First-principles data

r2SCAN predicts that BaPb4SnS6 [C2/m, monoclinic] has a hole mass (harmonic mean over directions) of 0.407 m_e, a highest zone-centre vibration of the computed cell of 241.7 cm⁻¹ and an energy of mixing from Ba5SnS6 and Pb5SnS6 in the C2/m structure of 3.655 meV/atom.

PBEsol predicts that ZnAl2O4 [Cmcm, orthorhombic] has a hole mass (harmonic mean over directions) of 1.412 m_e, a shear modulus (Hill average) of 71.85 GPa, a Young's modulus (Hill average) of 193.9 GPa, a Poisson's ratio (Hill average) of 0.350 and a longitudinal speed of sound in a polycrystal of 7.875 km/s. In experiments on ZnAl2O4 (gahnite, Fd-3m), the shear modulus is 95.1 GPa (Voigt-Reuss-Hill average, Brillouin scattering). In experiments on ZnAl2O4 (spinel, Fd-3m), the Young's modulus is 242 GPa (ceramic, fully dense).

mBEEF gives YHfNO2 [I2_12_12_1, orthorhombic] a hole mass (harmonic mean over directions) of 0.997 m_e.

LDA predicts that Ba5SrTe2Se4 [C2/m, monoclinic] has a hole mass (harmonic mean over directions) of 0.474 m_e.

r2SCAN gives Na2MoO2Te2 [C2/c] (remark: doubtful) a hole mass (harmonic mean over directions) of 1.149 m_e.

PBEsol predicts that ScInO3 [Pmn2_1, orthorhombic] (remark: doubtful) has a hole mass (harmonic mean over directions) of 1.857 m_e.

LDA predicts that Cs2PbF6 [P-3m1, trigonal] has a hole mass (harmonic mean over directions) of 5.000 m_e, a shear modulus (Hill average) of 14.95 GPa, a Young's modulus (Hill average) of 39.14 GPa, an elastic constant C11 of 55.01 GPa and an elastic constant C12 of 26.79 GPa.

PBEsol predicts that Zn2Pb2SeS3 [Pm, monoclinic] has a hole mass (harmonic mean over directions) of 0.739 m_e, a shear modulus (Hill average) of 15.83 GPa, a Young's modulus (Hill average) of 42.96 GPa, a Poisson's ratio (Hill average) of 0.357 and a longitudinal speed of sound in a polycrystal of 3.385 km/s.

PBEsol predicts that CsCaAs [P4/nmm, tetragonal] (remark: doubtful) has a hole mass (harmonic mean over directions) of 1.021 m_e.

optB86b-vdW gives SnPt2S2Se4 [C2, monoclinic] a hole mass (harmonic mean over directions) of 0.669 m_e.

r²SCAN+rVV10 gives MgZn3Ge4As8 [P1, triclinic] a hole mass (harmonic mean over directions) of 0.143 m_e.

r²SCAN+D3(BJ)-ATM predicts that KCuS [Cmcm, orthorhombic] (remark: doubtful) has a hole mass (harmonic mean over directions) of 1.132 m_e.

PBEsol predicts that SrPbN2 [I-42d] has a hole mass (harmonic mean over directions) of 0.332 m_e.

r2SCAN gives GdRhH6 [R-3m, rhombohedral] a hole mass (harmonic mean over directions) of 0.245 m_e, a shear modulus (Hill average) of 48.75 GPa, a Young's modulus (Hill average) of 121.5 GPa, an elastic constant C11 of 163.8 GPa, an elastic constant C12 of 43.38 GPa and an elastic constant C13 of 44.44 GPa.

r2SCAN gives Sr2LaTaSe6 [R-3] a hole mass (harmonic mean over directions) of 0.382 m_e.

LDA gives Zn2SnGeN4 [I-4, tetragonal] a hole mass (harmonic mean over directions) of 0.271 m_e.

r2SCAN predicts that Sr2Sn4Sb3As [Cm, monoclinic] (remark: doubtful: the gap is so narrow that the bands may be inverted) has a hole mass (harmonic mean over directions) of 0.383 m_e.

PBEsol predicts that GaAl5P3As3 [P3m1, trigonal] has a hole mass (harmonic mean over directions) of 0.260 m_e, a shear modulus (Hill average) of 41.97 GPa, a Young's modulus (Hill average) of 107.0 GPa, an elastic constant C11 of 141.2 GPa and an elastic constant C12 of 54.75 GPa.

PBEsol gives Ag2NaInI4 [P2/m, monoclinic] (remark: doubtful) a hole mass (harmonic mean over directions) of 0.338 m_e.

MS-B86bl gives CaPbCdO2Cl2 [Cm, monoclinic] (remark: doubtful) a hole mass (harmonic mean over directions) of 1.170 m_e.

PBEsol gives Ir4P4Te3S [R3, rhombohedral] a hole mass (harmonic mean over directions) of 0.375 m_e, a shear modulus (Hill average) of 107.8 GPa, a Young's modulus (Hill average) of 269.4 GPa, a highest zone-centre vibration of the computed cell of 406.9 cm⁻¹, an energy of mixing from IrPTe and IrPS in the P213 structure of 63.92 meV/atom and a Poisson's ratio (Hill average) of 0.250.

r2SCAN predicts that LaLuCu2O2S2 [P4mm, tetragonal] has a hole mass (harmonic mean over directions) of 0.878 m_e.

AM05 predicts that TlRbBi2S4 [C2, monoclinic] has a hole mass (harmonic mean over directions) of 0.549 m_e.

r2SCAN predicts that ordered In0.8Al0.2P [Imm2, orthorhombic] has a hole mass (harmonic mean over directions) of 0.236 m_e.